Simulation summary

Sn4Si4CGe7 [No. 1], substitutional gallium on the silicon site (site 4 of 4), 1 in 8; HSE06; theoretical largest energy gap near the Fermi level: 0.249 eV; theoretical energy separation between the highest filled and lowest empty states: 0.000 eV
TiW4 [No. 87]; PBEsol; density of states within about 0.2 eV of the Fermi energy: 0.553 states/eV per atom; VRH shear modulus G: 115.5 GPa; Young's modulus E in the Hill approximation: 303.5 GPa; elastic stiffness coefficient c11: 425.8 GPa; elastic stiffness coefficient c12: 208.8 GPa; elastic stiffness coefficient c13: 178.3 GPa
YVO3 [Pnma], (100) surface, 11.2 Å film; HSE06; highest spin moment of any atom: 1.621 Bohr magnetons
MgCd3Se4 [P-43m], Bi substituting for Se, 1 in 16; r²SCAN; lattice constant a: 6.124 angstrom; mean distance between the dopant and its 4 nearest neighbours: 2.824 angstrom; relative change in volume per atom: 1.876 %
Ti4Nb4Mo4Co3Cu [No. 215]; AM05; density of states within about 0.4 eV of the Fermi energy: 0.817 states/eV per atom
L12 TaRh3; HSE06 (remark: doubtful: it includes the strain energy of another functional's geometry); heat of formation: -0.81 eV/atom
CaPtSiGe2(100) surface [No. 107], 4.4 Å film; HSE06; density of states within about 0.2 eV of the Fermi energy: 0.517 states/eV per atom
Co7Cu(100) surface [No. 44], 4.9 Å film; PBEsol; surface energy σ: 2.83 J/m²